DFT results

| compound | case | method | remark | VBM of the upper half of the slab vs. vacuum [eV] | LUMO level of the upper half of the slab relative to vacuum [eV] |
|---|---|---|---|---|---|
| initially bare Si(111), with adatoms and rest atoms (2×2), after adsorbing 1.3 F per nm² | 1.53 nm² cell | r2SCAN+rVV10 | this method missed its lab check on level shifts | -5.29 | -4.61 |
| initially clean, siloxane-terminated α-quartz SiO2(0001) with 4.9 O/nm² replaced by Cl (2 Cl per O) | 1.44 nm² surface cell | HSE06//r2SCAN+rVV10 | a rebuilt layer, which a real surface needn't reach | -9.02 | -1.43 |